Calculated properties

At the r2SCAN+rVV10, for the best-conducting or the mean polarisation level, SeTa₂ in No. 129 (remark: above a zero of ε1 at 0.88 eV that is too damped to count) shows an energy of the lowest plasmon for the best-conducting or the mean polarisation of 22.16 eV.